Simulation summary

PbSi2Ge3 (C222) was studied in DFT-PBE, where its density equals 5.289 g/cm³, its mean distance to the nearest neighbour equals 2.497 Å, its lattice constant a equals 5.842 Å, its lattice constant b equals 17.54 Å and its lattice constant c equals 5.896 Å.